Q: What does r2SCAN meta-GGA give for a K4B10O15(OH)4(11-1) slab (C2/c) (K-terminated, with half a layer of K2H2 and O beneath)?
A: The outward shift δz of outer K atoms with respect to mid-slab is -0.51 angstrom.

Task: estimate the HSE06 hybrid DFT result for the complex formed by a vacancy on the O sublattice and a substitutional Mg impurity at the Cu site in cuprite (Cu2O) (remark: Mg_Cu–v_O(+1) has rearranged away from the named sites).
Answer: defect magnetic moment μ in the q = +1 state 0 Bohr magnetons

Task: estimate the HSE06 hybrid DFT result for a substitutional Ho impurity at the Sr site in SrCuInS3 (P2_1/m) (remark: 4f levels left out).
Answer: (-/+) transition level above the valence band 1.51 eV and (-/+) transition level below the conduction band 0.16 eV

Task: estimate the r²SCAN+rVV10 result for a CuInTeS(010) slab (Cc) (InTe-terminated, with S beneath).
Answer: mean in-plane tensile surface stress 0.3 N/m

Q: What does HSE06 hybrid DFT give for the complex formed by a vacancy on the C sublattice and a substitutional F impurity at the C site in 4H-SiC (remark: shallow levels aren't counted)?
A: The highest stable charge state q_max is 3 e and the lowest stable q is -1 e.

Q: What does HSE06 hybrid DFT give for a random alloy of Cd0.233Sr0.767CN2 (R-3m)?
A: The calculated band gap E_g is 4.17 eV.

Task: estimate the r2SCAN meta-GGA result for a dilute Mo solute in Ti2AlN (P63/mmc) (remark: it replaces Al; with a chemical potential of -0.78 eV for the replaced atom).
Answer: solution energy relative to the elemental solute 0.43 eV

Q: What does r²SCAN with HSE06 band edges give for the O self-interstitial in LiTa3O8 (C2/c)?
A: The no. of unpaired electrons for defect charge +4 is 0.00, the no. of unpaired electrons for defect charge +3 is 1, the no. of unpaired electrons for defect charge +2 is 0.00, the no. of unpaired electrons for defect charge +1 is 1, the no. of unpaired electrons for defect charge 0 is 0.00 and the no. of unpaired electrons for defect charge -2 is 0.00.

Task: estimate the HSE06 hybrid DFT result for the complex formed by a substitutional Sc impurity at the Hf site and a substitutional Al impurity at the Hf site in HfO2 (Pca2_1) (remark: the host may rearrange around Al_Hf–Sc_Hf(0)).
Answer: metastable (-/0) acceptor level above the valence band 1.80 eV and metastable (-/0) acceptor level below the conduction band 4.28 eV

Task: estimate the r²SCAN with HSE06 band edges result for a substitutional Al impurity at the Si site in beta-Y2Si2O7 (C2/m) (in the growth regime where the defect forms most readily).
Answer: ΔH_f (E_F = E_VBM + E_g/2) 0.22 eV

Task: estimate the r²SCAN+rVV10 with HSE06 band edges result for a substitutional Se impurity at the Br site in CsNb4Br11 (Pmma) (on the 4j site with fractional coordinates 0.09, 0.5, 0.22).
Answer: no. of unpaired electrons for defect charge +1 0.00, no. of unpaired electrons for defect charge 0 1 and no. of unpaired electrons for defect charge -1 0.00

Task: estimate the HSE06 hybrid DFT result for a vacancy on the vanadium sublattice in V2O3(SeO3)2 (P2_1/c) (reduced coordinates (0.39, 0.13, 0.63), position 4e).
Answer: (2-/-) double acceptor level above the valence band 2.50 eV, (2-/-) double acceptor level below the conduction band 0.80 eV, (3-/2-) triple acceptor level above the valence band 2.97 eV, (3-/2-) triple acceptor level below the conduction band 0.33 eV, (5-/3-) transition level above the valence band 3.18 eV and (5-/3-) transition level below the conduction band 0.12 eV

Q: What does r2SCAN meta-GGA give for Ba and Fe on each other's sites in Ba3FeN3 (P6_3/m) (charge: 0) (remark: ends as another defect, in which an exchanged atom lies far from the site that it was given)?
A: The antisite pair formation energy (nearby sites) is 4.77 eV.

Q: What does r²SCAN+rVV10 give for V2SiTe4 (P21/c)?
A: The calculated E_g (monolayer) is 0.98 eV, the calculated E_g,dir (monolayer) is 1.17 eV and the calculated monolayer band gap with spin-orbit coupling is 0.96 eV.

Task: estimate the DD-RSH-CAM result for the Ta self-interstitial in alumotantite (AlTaO4) (remark: further charges may be stable).
Answer: (3+/5+) transition level above the valence band 4.47 eV, (3+/5+) transition level below the conduction band 1.70 eV, (+/3+) transition level above the valence band 4.60 eV, (+/3+) transition level below the conduction band 1.57 eV, (0/+) donor level above the valence band 4.74 eV and (0/+) donor level below the conduction band 1.43 eV

Q: What does r²SCAN with HSE06 band edges give for a vacancy on the Mg sublattice in Mg3SeS2 (Immm) (2a site (0, 0, 0), most favorable growth conditions for the defect) (remark: further charges may be stable)?
A: The defect formation energy of the +2 charge state for E_F at the valence band edge is 1.50 eV, the defect formation energy of the 0 charge state for E_F at the valence band edge is 2.65 eV, the defect formation energy of the -1 charge state for E_F at the valence band edge is 2.72 eV and the defect formation energy of the -2 charge state for E_F at the valence band edge is 3.62 eV.